Calculated properties

When SrBiFeTiO₆ (space group R3) is calculated with r2SCAN+U, with HSE06's ε∞, the static dielectric constant is 40.
When GaVO4 (space group P-1) is calculated with DFT-r2SCAN, the static dielectric constant is 26.
We ran r2SCAN+U, with HSE06's ε∞ on NiWO₄ (nickel tungstate) (space group P2/c) and found that its static dielectric constant is 15. Experiment gives it a static permittivity of 17.4 (298 K, epsilon11 component, 5-500 kHz).
We ran DFT-r2SCAN on BaLa₂O₄ (space group Fd3̄m) and found that its static dielectric constant is 18.
We ran DFT-r2SCAN on CaTiO₃ (calcium titanate) (space group R3c) and found that its static dielectric constant is 53. Experimentally, CaTiO3 (perovskite, Pnma) has a static permittivity of 165 (ceramic, 298 K, 0 to 10 MHz).
We ran PBE0 on RbScTi2O6 (space group R-3) and found that its static dielectric constant is 20.
We ran r2SCAN, with HSE06's ε∞ on Mn₃ScO₆ (space group Ia3̄) and found that its static dielectric constant is 15.
We ran r2SCAN+rVV10 on Pb₇Sb₂F₂₀ (space group Imm2) and found that its static dielectric constant is 29.
We ran DFT-r2SCAN on AlN (space group Fm-3m) and found that its static dielectric constant is 18. As measured, AlN (wurtzite, P63mc) has a static permittivity of 8.5 (approximate).
We ran r2SCAN+U, with HSE06's ε∞ on NiTi2O5 (space group Cmcm) and found that its static dielectric constant is 23.
We ran r2SCAN+U, with HSE06's ε∞ on LuCuO₃ (space group Pnma) and found that its static dielectric constant is 20.
When LuAlO₃ (LuAP) (space group P6₃/mmc) is calculated with DFT-HSE06, the static dielectric constant is 14. As measured, LuAlO3 (hexagonal) has a static permittivity of 10 (film, accumulation capacitance).
We ran DFT-r2SCAN on Ba3Be4Si4B4O21 (space group Pmn21) and found that its static dielectric constant is 9.
We ran DFT-r2SCAN on LiAl₄O₅(OH)₃ (space group Pm) and found that its static dielectric constant is 8.
When WMoS8 (space group Amm2) is calculated with r2SCAN+rVV10, the static dielectric constant is 8.
When Sc₂Si₄O₁₁ (space group C2/c) is calculated with DFT-r2SCAN, the static dielectric constant is 10.
We ran DFT-r2SCAN on AlBO₃ (aluminum orthoborate) (space group C2/c) and found that its static dielectric constant is 6.
When θ-alumina is calculated with DFT-r2SCAN, the static dielectric constant is 8. Experimentally, Al2O3 (corundum, R-3c) has a static permittivity of 9.9.
We ran DFT-r2SCAN on DyVO₄ (dysprosium vanadate) (space group I4₁/a) and found that its static dielectric constant is 15.
We ran PBE0 on kyanite (Al2SiO5) (space group P-1) and found that its static dielectric constant is 8. When it is measured, the static permittivity is 7.8 (kyanite, at 1 MHz).
We ran r2SCANh on Li5Sc4NbRh4CdSn5 (space group I-4) and found that its static dielectric constant is 35.
When CuCrO₄ (copper(II) chromate) (space group Cmcm) is calculated with r2SCAN+U, with HSE06's ε∞, the static dielectric constant is 8.
We ran DFT-r2SCAN on Ruddlesden-Popper Ca₄Ti₃O₁₀ and found that its static dielectric constant is 178.
When Al2Ti2SnSi2O13 (space group P312) is calculated with DFT-r2SCAN, the static dielectric constant is 11.
When ZnBe₂N₂ (space group I4/mmm) is calculated with r2SCANh, the static dielectric constant is 8.
We ran r2SCAN+U on CaCrO4 (space group I41/amd) and found that its static dielectric constant is 8.
We ran DFT-r2SCAN on HfTi₂GeO₈ (space group C2) and found that its static dielectric constant is 24.
We ran HSEsol on CaAlO(BO₃) (space group Ccc2) and found that its static dielectric constant is 6.
We ran HSE06+D3 on MoSe₂ (molybdenum diselenide) (space group P6₃/mmc) and found that its static dielectric constant is 14. In the lab, MoSe2 (P63/mmc) shows a static permittivity of 20 (in the basal plane).
When ZnMoN2 (space group P63mc) is calculated with r2SCANh, the static dielectric constant is 19.
When Li₂TiS₃ (space group R3̄) is calculated with DFT-HSE06, the static dielectric constant is 41.
We ran r2SCANh on KNbO₂ (space group P6₃/mmc) and found that its static dielectric constant is 11.